Simulation summary

## monoclinic Ca2AlVO5 [No. 8]
r²SCAN+U results
ΔEf: -3.2 eV atom⁻¹